Computed values

1. nitrogen dangling bond with two Si neighbours and one Ga neighbour plus an added F atom, near the interface of Si3N4 grown on the polar faces of Al0.25Ga0.75N, 1.4 Å into the amorphous Si3N4 from interface 1, the metal face, (0001), of Al0.25Ga0.75N against Si3N4: r2SCAN (remark: one site in one model; the site was built around H, so may be tight; a lower structure may be missing; the passivant doesn't stay bonded at the defect; the defect moves or rebonds away from this site; not checked against measurements) F binding energy (positive if bound) relative to interstitial F 4.7 Å into amorphous Si3N4, Fermi level at mid-gap of Al0.25Ga0.75N -1.25 eV, F binding energy (positive if bound) relative to interstitial F 4.7 Å into amorphous Si3N4, Fermi level at the CBM of Al0.25Ga0.75N -2.02 eV